Simulation summary

crystal, system, theory, remark, result
amorphous In-Ga-Zn-O (In:Ga:Zn = 5:1:6), "O atom (bonded to 2 In and 2 Zn; 2.91 Å from the defect) at an O vacancy (charge +2; the missing O was bonded to 4 Zn; nearest metals Zn at 2.5 Å, Zn at 2.6 Å, Zn at 2.6 Å, Zn at 2.9 Å and Zn at 3.0 Å)", r²SCAN, "not checked against measurements; a learned potential made the glass; without the cell's charged background, about 0.2 eV higher per unit of positive charge; with the core hole its sign may differ", "O 1s binding energy shift in the initial-state approximation, relative to the O mean in the pristine film 0.11 eV; initial-state ΔBE(O 1s) vs. the same atom without the defect 0.08 eV"
amorphous oxide of In and Ga in the atomic ratio 1:2, "O atom (bonded to 3 In and 1 Ga; 3.68 Å from the defect) at an O vacancy (charge 0; the missing O was bonded to 3 In and 1 Ga; nearest metals In at 1.7 Å, Ga at 2.1 Å, In at 2.3 Å, In at 2.4 Å and Ga at 3.0 Å)", r²SCAN, not checked against measurements; a learned potential made the glass; with the core hole its sign may differ, "O 1s binding energy shift in the initial-state approximation, relative to the O mean in the pristine film -0.07 eV; initial-state ΔBE(O 1s) vs. the same atom without the defect 0.17 eV"
amorphous In-Ga oxide (In:Ga = 2:1), "O atom (bonded to 2 In and 1 Ga; 2.48 Å from the defect) at interstitial H (charge +1; as a hydroxyl; nearest metals Ga at 2.4 Å, In at 2.6 Å, Ga at 2.9 Å, In at 2.9 Å and In at 3.1 Å)", r²SCAN, "not checked against measurements; a learned potential made the glass; without the cell's charged background, about 0.2 eV higher per unit of positive charge; with the core hole its sign may differ", "O 1s binding energy shift in the initial-state approximation, relative to the O mean in the pristine film 0.25 eV; initial-state ΔBE(O 1s) vs. the same atom without the defect 0.21 eV"
amorphous In-Ga-Zn-O (In:Ga:Zn = 3:1:1), "O atom (bonded to 4 In; 3.23 Å from the defect) at an O vacancy holding one H (charge -1; as H on metal; the missing O was bonded to 3 In and 1 Ga; nearest metals Ga at 1.6 Å, In at 1.8 Å, In at 2.3 Å, In at 2.7 Å and In at 3.4 Å)", r²SCAN, "not checked against measurements; a learned potential made the glass; metals trap two of the electrons, and in HSE06 such forms are almost never as stable as charge +1; without the cell's charged background, about 0.2 eV higher per unit of positive charge; with the core hole its sign may differ", "O 1s binding energy shift in the initial-state approximation, relative to the O mean in the pristine film -0.13 eV; initial-state ΔBE(O 1s) vs. the same atom without the defect -0.11 eV"
amorphous InGaZnO4 (cooled at 270 K/ps), "O atom (bonded to 3 In and 1 Zn; 2.60 Å from the defect) at an O vacancy with one H 4.0 Å away (charge +1; as H on metal; the missing O was bonded to 1 In and 2 Zn; the metals nearest to the vacant site are Zn at 1.8 Å, In at 2.2 Å, Zn at 2.3 Å, In at 2.8 Å and Ga at 3.1 Å)", r²SCAN, "not checked against measurements; a learned potential made the glass; includes a lasting rearrangement of the glass; without the cell's charged background, about 0.2 eV higher per unit of positive charge; with the core hole its sign may differ", "O 1s binding energy shift in the initial-state approximation, relative to the O mean in the pristine film 0.39 eV; initial-state ΔBE(O 1s) vs. the same atom without the defect 0.26 eV"
amorphous In-Ga-Zn-O (In:Ga:Zn = 1:4:1), "O atom (bonded to 1 In and 2 Ga; 3.20 Å from the defect) at interstitial H (charge -1; as a hydroxyl; nearest metals Ga at 2.4 Å, In at 2.4 Å, Ga at 2.5 Å, Zn at 2.6 Å and Ga at 2.7 Å)", r²SCAN, "not checked against measurements; a learned potential made the glass; metals trap two of the electrons, and in HSE06 such forms are almost never as stable as charge +1; without the cell's charged background, about 0.2 eV higher per unit of positive charge; with the core hole its sign may differ", "O 1s binding energy shift in the initial-state approximation, relative to the O mean in the pristine film -0.14 eV; initial-state ΔBE(O 1s) vs. the same atom without the defect -0.06 eV"
amorphous In-Ga-Zn oxide (In:Ga:Zn = 5:1:3), "O atom (bonded to 1 In and 3 Zn; to 1 In and 2 Zn without the defect; 2.19 Å from the defect) at an O vacancy (charge +2; the missing O was bonded to 2 In and 2 Zn; nearest metals In at 2.1 Å, Zn at 2.4 Å, In at 2.6 Å, Zn at 2.8 Å and Zn at 2.8 Å)", r²SCAN, "not checked against measurements; a learned potential made the glass; includes a lasting rearrangement of the glass; without the cell's charged background, about 0.2 eV higher per unit of positive charge; with the core hole its sign may differ", "O 1s binding energy shift in the initial-state approximation, relative to the O mean in the pristine film 0.02 eV; initial-state ΔBE(O 1s) vs. the same atom without the defect 0.02 eV"
amorphous oxide of In and Zn in the atomic ratio 5:1, "O atom (bonded to 3 In; to 4 In without the defect; 3.82 Å from the defect) at interstitial H (charge -1; as a hydroxyl; nearest metals In at 2.6 Å, In at 2.8 Å, In at 2.8 Å, In at 2.8 Å and In at 2.8 Å)", r²SCAN, "not checked against measurements; a learned potential made the glass; it may ionize in a larger cell; metals trap two of the electrons, and in HSE06 such forms are almost never as stable as charge +1; includes a lasting rearrangement of the glass; without the cell's charged background, about 0.2 eV higher per unit of positive charge; with the core hole its sign may differ", "O 1s binding energy shift in the initial-state approximation, relative to the O mean in the pristine film -0.69 eV; initial-state ΔBE(O 1s) vs. the same atom without the defect -0.87 eV"
amorphous In-Ga-Zn oxide (In:Ga:Zn = 2:1:2), "O atom (bonded to 3 In; 3.17 Å from the defect) at an O vacancy holding two H (charge +2; as one H on metal and a hydroxyl; the missing O was bonded to 1 In, 1 Ga and 1 Zn; nearest metals Ga at 1.7 Å, In at 2.3 Å, Zn at 2.4 Å, In at 3.3 Å and Zn at 3.4 Å)", r²SCAN, "not checked against measurements; a learned potential made the glass; without the cell's charged background, about 0.2 eV higher per unit of positive charge; with the core hole its sign may differ", "O 1s binding energy shift in the initial-state approximation, relative to the O mean in the pristine film 0.39 eV; initial-state ΔBE(O 1s) vs. the same atom without the defect 0.72 eV"
amorphous oxide of Ga and Zn in the atomic ratio 2:1, "O atom (bonded to 2 Ga and 1 Zn; 3.26 Å from the defect) at interstitial H (charge -1; as H on metal; nearest metals Ga at 1.7 Å, Ga at 1.8 Å, Zn at 2.7 Å, Zn at 3.0 Å and Ga at 3.1 Å)", r²SCAN, "not checked against measurements; a learned potential made the glass; usually not the lowest form at this charge; without the cell's charged background, about 0.2 eV higher per unit of positive charge; with the core hole its sign may differ", "O 1s binding energy shift in the initial-state approximation, relative to the O mean in the pristine film 0.10 eV; initial-state ΔBE(O 1s) vs. the same atom without the defect -0.41 eV"
amorphous oxide of In and Zn in the atomic ratio 1:3, "O atom (bonded to 2 In and 3 Zn; 3.40 Å from the defect) at an O vacancy (charge 0; the missing O was bonded to 1 In and 3 Zn; nearest metals Zn at 1.6 Å, Zn at 1.8 Å, Zn at 1.8 Å, In at 2.6 Å and Zn at 3.1 Å)", r²SCAN, not checked against measurements; a learned potential made the glass; with the core hole its sign may differ, "O 1s binding energy shift in the initial-state approximation, relative to the O mean in the pristine film -0.04 eV; initial-state ΔBE(O 1s) vs. the same atom without the defect 0.04 eV"
amorphous In-Ga-Zn-O (In:Ga:Zn = 1:3:2), "O atom (bonded to 1 In, 1 Ga and 1 Zn; to 1 In and 2 Ga without the defect; 3.28 Å from the defect) at interstitial H (charge -1; as a hydroxyl; nearest metals Ga at 2.4 Å, Ga at 2.7 Å, Ga at 2.7 Å, Zn at 2.7 Å and Zn at 2.7 Å)", r²SCAN, "not checked against measurements; a learned potential made the glass; metals trap two of the electrons, and in HSE06 such forms are almost never as stable as charge +1; includes a lasting rearrangement of the glass; without the cell's charged background, about 0.2 eV higher per unit of positive charge; with the core hole its sign may differ", "O 1s binding energy shift in the initial-state approximation, relative to the O mean in the pristine film -0.45 eV; initial-state ΔBE(O 1s) vs. the same atom without the defect -0.78 eV"
amorphous oxide of In and Ga in the atomic ratio 1:5, "O atom (bonded to 1 In and 2 Ga; 3.60 Å from the defect) at an O vacancy with one H 2.9 Å away (charge -1; as H on metal; the missing O was bonded to 4 Ga; the metals nearest to the vacant site are Ga at 1.4 Å, Ga at 1.5 Å, Ga at 2.4 Å, Ga at 3.5 Å and Ga at 3.8 Å)", r²SCAN, "not checked against measurements; a learned potential made the glass; metals trap two of the electrons, and in HSE06 such forms are almost never as stable as charge +1; without the cell's charged background, about 0.2 eV higher per unit of positive charge; with the core hole its sign may differ", "O 1s binding energy shift in the initial-state approximation, relative to the O mean in the pristine film 0.03 eV; initial-state ΔBE(O 1s) vs. the same atom without the defect -0.11 eV"
amorphous In-Ga-Zn oxide (In:Ga:Zn = 10:1:1), "O atom (bonded to 4 In; 3.42 Å from the defect) at an O vacancy with one H 2.6 Å away (charge -1; as H on metal; the missing O was bonded to 3 In; the metals nearest to the vacant site are In at 1.9 Å, In at 2.2 Å, In at 2.3 Å, In at 2.9 Å and Zn at 3.2 Å)", r²SCAN, "not checked against measurements; a learned potential made the glass; it may ionize in a larger cell; metals trap two of the electrons, and in HSE06 such forms are almost never as stable as charge +1; without the cell's charged background, about 0.2 eV higher per unit of positive charge; with the core hole its sign may differ", "O 1s binding energy shift in the initial-state approximation, relative to the O mean in the pristine film 0.08 eV; initial-state ΔBE(O 1s) vs. the same atom without the defect -0.04 eV"
amorphous In-Ga-Zn-O (In:Ga:Zn = 2:3:1), "O atom (bonded to 2 In and 1 Ga; 3.69 Å from the defect) at interstitial H (charge +1; as a hydroxyl; nearest metals Ga at 2.3 Å, Ga at 2.6 Å, In at 2.6 Å, In at 3.0 Å and Ga at 3.0 Å)", r²SCAN, "not checked against measurements; a learned potential made the glass; without the cell's charged background, about 0.2 eV higher per unit of positive charge; with the core hole its sign may differ", "O 1s binding energy shift in the initial-state approximation, relative to the O mean in the pristine film 0.06 eV; initial-state ΔBE(O 1s) vs. the same atom without the defect 0.38 eV"
amorphous In-Zn oxide (In:Zn = 1:2), "O atom (bonded to 2 In and 2 Zn; 3.60 Å from the defect) at interstitial H (charge +1; as a hydroxyl; nearest metals Zn at 2.3 Å, Zn at 2.4 Å, In at 2.5 Å, Zn at 2.5 Å and Zn at 2.6 Å)", r²SCAN, "not checked against measurements; a learned potential made the glass; without the cell's charged background, about 0.2 eV higher per unit of positive charge; with the core hole its sign may differ", "O 1s binding energy shift in the initial-state approximation, relative to the O mean in the pristine film -0.12 eV; initial-state ΔBE(O 1s) vs. the same atom without the defect -0.14 eV"
amorphous oxide of In and Zn in the atomic ratio 1:1, "O atom (bonded to 1 In and 3 Zn; 3.33 Å from the defect) at interstitial H (charge -1; as a hydroxyl; nearest metals Zn at 2.5 Å, Zn at 2.6 Å, Zn at 2.7 Å, In at 2.9 Å and Zn at 3.2 Å)", r²SCAN, "not checked against measurements; a learned potential made the glass; it may ionize in a larger cell; metals trap two of the electrons, and in HSE06 such forms are almost never as stable as charge +1; without the cell's charged background, about 0.2 eV higher per unit of positive charge; with the core hole its sign may differ", "O 1s binding energy shift in the initial-state approximation, relative to the O mean in the pristine film 0.23 eV; initial-state ΔBE(O 1s) vs. the same atom without the defect -0.05 eV"
amorphous Ga-Zn oxide (Ga:Zn = 1:2), "O atom (bonded to 1 Ga and 2 Zn; 3.34 Å from the defect) at an O vacancy (charge 0; the missing O was bonded to 1 Ga and 2 Zn; nearest metals Zn at 1.3 Å, Ga at 1.6 Å, Zn at 1.7 Å, Zn at 3.4 Å and Ga at 3.5 Å)", r²SCAN, not checked against measurements; a learned potential made the glass; with the core hole its sign may differ, "O 1s binding energy shift in the initial-state approximation, relative to the O mean in the pristine film 0.02 eV; initial-state ΔBE(O 1s) vs. the same atom without the defect -0.10 eV"
amorphous oxide of In and Zn in the atomic ratio 2:1, "O atom (bonded to 4 In; 3.02 Å from the defect) at interstitial H (charge -1; as a hydroxyl; nearest metals Zn at 2.2 Å, In at 2.3 Å, In at 2.4 Å, In at 2.6 Å and Zn at 2.7 Å)", r²SCAN, "not checked against measurements; a learned potential made the glass; it may ionize in a larger cell; metals trap two of the electrons, and in HSE06 such forms are almost never as stable as charge +1; includes a lasting rearrangement of the glass; without the cell's charged background, about 0.2 eV higher per unit of positive charge; with the core hole its sign may differ", "O 1s binding energy shift in the initial-state approximation, relative to the O mean in the pristine film 0.24 eV; initial-state ΔBE(O 1s) vs. the same atom without the defect -0.07 eV"
amorphous oxide of Ga and Zn in the atomic ratio 1:5, "O atom (bonded to 1 Ga and 3 Zn; 3.39 Å from the defect) at interstitial H (charge -1; as a hydroxyl; nearest metals Zn at 2.5 Å, Zn at 2.5 Å, Zn at 3.3 Å, Zn at 3.4 Å and Zn at 3.6 Å)", r²SCAN, "not checked against measurements; a learned potential made the glass; it may ionize in a larger cell; metals trap two of the electrons, and in HSE06 such forms are almost never as stable as charge +1; without the cell's charged background, about 0.2 eV higher per unit of positive charge; with the core hole its sign may differ", "O 1s binding energy shift in the initial-state approximation, relative to the O mean in the pristine film -0.48 eV; initial-state ΔBE(O 1s) vs. the same atom without the defect -0.03 eV"
amorphous oxide of Ga and Zn in the atomic ratio 5:1, "O atom (bonded to 3 Ga; 2.68 Å from the defect) at interstitial H (charge +1; as a hydroxyl; nearest metals Ga at 2.4 Å, Zn at 2.5 Å, Zn at 2.5 Å, Ga at 2.6 Å and Ga at 2.8 Å)", r²SCAN, "not checked against measurements; a learned potential made the glass; without the cell's charged background, about 0.2 eV higher per unit of positive charge; with the core hole its sign may differ", "O 1s binding energy shift in the initial-state approximation, relative to the O mean in the pristine film 0.09 eV; initial-state ΔBE(O 1s) vs. the same atom without the defect 0.21 eV"
amorphous oxide of In and Ga in the atomic ratio 3:1, "O atom (bonded to 4 In; 3.24 Å from the defect) at interstitial H (charge -1; as H on metal; nearest metals In at 1.8 Å, In at 2.0 Å, Ga at 2.9 Å, In at 3.1 Å and In at 3.3 Å)", r²SCAN, "not checked against measurements; a learned potential made the glass; usually not the lowest form at this charge; without the cell's charged background, about 0.2 eV higher per unit of positive charge; with the core hole its sign may differ", "O 1s binding energy shift in the initial-state approximation, relative to the O mean in the pristine film 0.00 eV; initial-state ΔBE(O 1s) vs. the same atom without the defect 0.30 eV"
amorphous oxide of In and Zn in the atomic ratio 1:5, "O atom (bonded to 1 In and 3 Zn; 3.29 Å from the defect) at an O vacancy (charge 0; the missing O was bonded to 1 In and 3 Zn; nearest metals Zn at 1.7 Å, In at 1.8 Å, Zn at 2.1 Å, Zn at 2.2 Å and Zn at 3.2 Å)", r²SCAN, not checked against measurements; a learned potential made the glass; includes a lasting rearrangement of the glass; with the core hole its sign may differ, "O 1s binding energy shift in the initial-state approximation, relative to the O mean in the pristine film -0.02 eV; initial-state ΔBE(O 1s) vs. the same atom without the defect -0.10 eV"
amorphous oxide of Ga and Zn in the atomic ratio 1:1, "O atom (neighbours Ga at 1.99 Å (which has 5 O), Zn at 2.00 Å (6 O), Zn at 2.04 Å (4 O), Ga at 2.05 Å (5 O)), defect-free quenched configuration #4", r²SCAN, not checked against measurements; a learned potential made the glass, "O 1s binding energy shift in the initial-state approximation, relative to the O mean in the pristine film -0.85 eV"